DFT results

amorphous Si2N2O with 1.7 NH2, 3.4 OH and 3.4 NH per nm², recoil ejection of Si(NH2) from the surface, kick along the outward normal to the group Si(NH2) as a whole, which has 2 Si-O and 1 Si-N bonds to the surface and whose Si lies 2.33 Å below the highest atom, 1.18 nm² cell at 0 K, one trajectory after a recoil of 21.56 eV / r2SCAN molecular dynamics (remark: a learned potential made the glass) / maximum slab-atom displacement d_max as the Si(NH2) clears the surface 2.22 Å
HF-modified H:Si(100)-(2×1) (5.1 added HF/nm², originally one H per dimer atom), recoil ejection of SiF3 from the surface, SiF3 with 1 Si-Si bond to the surface given 5.412 eV of translational energy straight out along the normal, its Si starting 1.48 Å under the highest atom, single run in a 1.18 nm² cell at 0 K / r2SCAN molecular dynamics / maximum slab-atom displacement d_max as the SiF3 clears the surface 1.78 Å
Si0.5Ge0.5(100)-(2×1) with one H on each dimer atom, then H replaced by Cl at 6.5 per nm², recoil ejection of GeCl from the surface, T = 0 K, supercell area 1.22 nm², one trajectory following a 7.902 eV outward normal recoil of the whole GeCl species, with its Ge atom 2.09 Å deeper than the topmost atom and 3 Ge–Si bonds to the surface / r2SCAN molecular dynamics / maximum slab-atom displacement d_max as the GeCl clears the surface 1.38 Å